- Y2PTe in R-3m, no. 166, neutral tellurium-site vacancy (V_{Te}), 28-atom simulation cell: GAM electronic DOS in a window of about ±0.4 eV centered on the Fermi energy 0.397 states/eV per atom
- Ni3Co3Cr2 in Fmmm, no. 69: vdW-DF-cx (remark: doubtful) electronic DOS in a window of about ±0.4 eV centered on the Fermi energy 1.225 states/eV per atom, spin polarization ratio near the Fermi energy 59.31 %, largest on-site spin moment 1.611 μB